Simulation summary

Task: estimate the r2SCAN with HSE06 band edges result for S on N's site in Zn2GaO2N [Cmc21].
Answer: (+1/0) level relative to the valence band maximum 2.61 eV and (+1/0) level's depth below the conduction band minimum 0.03 eV

Task: estimate the r2SCAN+rVV10 result for Al in dilute solid solution in HfTe5 [Cmcm] (remark: it replaces Hf; with a chemical potential of -3.02 eV for the replaced atom).
Answer: ΔH_sol (elemental solute reference) 0.13 eV

Task: estimate the DFT (r2SCAN) result for a neutral vacancy on the zirconium sublattice in ZrMnSi [Pnma] (Zr-rich).
Answer: ΔEf 4.32 eV

Q: What does r2SCAN with HSE06 band edges give for O vacancy in CsNaTiO3 [Cmcm] (site 8e at 0.29 0 0) (remark: further charges may be stable)?
A: The N_unpaired (q = +2) is 0.00, the N_unpaired (q = +1) is 1 and the N_unpaired (q = 0) is 0.00.

Q: What does r2SCAN+rVV10 with HSE06 band edges give for Te vacancy in tetradymite-type Sb2Te2Se [R-3m] (remark: further charges may be stable)?
A: The (+2/0) level relative to the valence band maximum is 0.17 eV and the (+2/0) level's depth below the conduction band minimum is 0.17 eV.

Task: estimate the r2SCAN with HSE06 band edges result for a vacancy on the phosphorus sublattice in wurtzite BP (in the growth limit that most favours this defect).
Answer: formation energy ΔEf with the Fermi level at the center of the bandgap 4.34 eV

Q: What does r2SCAN+rVV10 give for La4Ir2Te [R-3m]?
A: The La–Ir nearest-neighbor distance is 2.84 Å and the La–Te nearest-neighbor distance is 3.31 Å.

Q: What does DFT (r2SCAN) give for the (101) surface of BaMg4Zn [Pmma] (ending in Mg over Ba)?
A: The work function is 2.90 eV.

Q: What does hybrid DFT (HSE06) give for a defect pair of silicon-site magnesium and silicon-site beryllium in 4H-SiC?
A: The (0/-1) level relative to the valence band maximum is 0.69 eV, the (0/-1) level's depth below the conduction band minimum is 2.45 eV, the (-1/-2) level relative to the valence band maximum is 1.11 eV, the (-1/-2) level's depth below the conduction band minimum is 2.03 eV, the (-2/-3) level relative to the valence band maximum is 1.51 eV and the (-2/-3) level's depth below the conduction band minimum is 1.63 eV.

Task: estimate the r2SCAN+rVV10 with HSE06 band edges result for a zinc-on-phosphorus antisite defect in Sr2ZnP2 [Cmc2_1] (crystallographic site 4a located at 0, 0.17, 0.72) (remark: further charges may be stable).
Answer: emission FWHM at room temperature for electron capture in charge state +1 0.32 eV

Q: What does r2SCAN with HSE06 band edges give for KTP-type RbTiO(PO4) (remark: only lower bounds)?
A: The depth of the n-type pinning level below EC is -0.27 eV.

Task: estimate the DFT (r2SCAN) result for a neutral vacancy on the gold sublattice in TiAuAl [P6_3/mmc] (Au-rich).
Answer: ΔEf 2.38 eV

Q: What does r2SCAN+rVV10 give for Te3SeO8(101) [P-1] (outermost layer Te, subsurface O)?
A: The offset of the empty surface band minimum below the bulk CBM is 0.46 eV and the azimuthally averaged tensile surface stress is 0.0 N/m.

Q: What does DFT (r2SCAN) give for Sr2GaTaO6(101) [I4/m] (outermost layer half a plane of Ga, subsurface O)?
A: The change in distance of the outermost Ga atoms from the slab midplane on relaxation is -0.65 Å.

Task: estimate the r2SCAN+rVV10 result for the (001) surface of AgMg2GaTe4 [I-42m] (ending in half a plane of Mg over 2 Te).
Answer: change in distance of the outermost Mg atoms from the slab midplane on relaxation -2.45 Å

Task: estimate the r2SCAN+rVV10 result for YBiCl6 [C2].
Answer: V/N 30.4 Å³ per atom